Calculated properties

Within LDA, S₇Sn₃TeZr (Pm) (remark: doubtful: it includes the strain energy of another functional's geometry) is found to have a ΔE_mix vs. P2/m ZrSn₃S₈ and P2/m ZrSn₃Te₈ of 5.075 meV atom⁻¹.